First-principles data

Within DFT (LDA), BaMgAu<sub>2</sub>As<sub>2</sub> (P-3m1) is found to have a calculated electronic band gap of 0.00 eV. Within hybrid DFT (HSE06), Pb<sub>2</sub>CoTeO<sub>6</sub> (R-3) (+3.6% uniaxial strain along [0001], other dimensions held) is found to have a calculated electronic band gap of 3.40 eV. Within SCAN+rVV10, In<sub>3</sub>AlN<sub>3</sub>Sb (P3m1) is found to have a calculated electronic band gap of 0.00 eV. Within HISS, Eu2MgZnAl6 (C222) (+1.5% biaxial strain in the (100) plane) is found to have a calculated electronic band gap of 0.00 eV. rock-salt KCl (Fm-3m) was studied in HSE06@PBE, where its calculated electronic band gap equals 6.55 eV. When it is measured, the band gap is 8.5 eV (rock-salt, approximate). In<sub>4</sub>AsSb<sub>3</sub> (I-42m) (on the lattice of Ga4AsSb3) was studied in GW (G0W0 from HSE06), where its calculated electronic band gap equals 1.32 eV. Within DFT (PBEsol), Nb<sub>4</sub>Ta<sub>3</sub>Mo<sub>2</sub> (P-3m1) (on the lattice of Nb4W3Mo2) is found to have a calculated electronic band gap of 0.00 eV. Within PBEsol+D3(BJ), Zn<sub>2</sub>STe (I-42d) is found to have a calculated electronic band gap of 1.45 eV. Measurements on ZnS0.5Te0.5 (alloy) find a band gap of 2.36 eV.